Compound, Case, Method, Remark, "Detachment energy of fluorine as a free atom, with the charge state staying at +3 [eV]"
nitrogen substituting for oxygen together with added fluorine near the amorphous Al2O3/amorphous InGaZnO4 interface, "a-InGaZnO4 side of interface 1, d = 2.5 Å", HISS, one site in one model; includes a wider rearrangement of the stack; its depth differs with its charge; not checked against measurements, 4.52